DFT results

Q: What does r2SCAN give for the recoil ejection of HfF from the surface of fluorinated (-111) surface of monoclinic HfO2 with 18.3 fluorine atoms per square nanometer (outward-normal kick to the whole HfF group incl. shared ligands, 4 Hf-O, 3 Hf-F and 1 F-Hf bonds to the surface, Hf 2.72 Å below the highest atom, 1.31 nm² cell, 0 K)?
A: The mean length of its Hf-O bonds to the surface before the kick is 2.08 Å, the mean length of its Hf-F bonds to the surface before the kick is 2.39 Å, the pre-recoil F–Hf bond distance between the kicked species and the surface is 2.20 Å, the intragroup Hf-F bond length before the kick is 2.00 Å, the sum of Bader charges over the group's atoms prior to recoil is 1.96 e and the q_Bader of the kicked Hf (before the kick) is 2.67 e.